Q: What does PBEsol+SOC give for TaNbSiC3 (P3m1) (with the lattice vectors of TaCrSiC3)?
A: The N(E) within ~0.2 eV of EF is 0.434 states/eV per atom.

Task: estimate the PBEsol result for GeBiF5 (C2/c).
Answer: hole effective mass (harmonic mean over directions) 0.726 mₑ, VRH shear modulus G 9.39 GPa, Young's modulus (Voigt–Reuss–Hill average) 24.83 GPa, Voigt-Reuss-Hill Poisson ratio ν_VRH 0.322 and vL (polycrystal) 2.788 km s⁻¹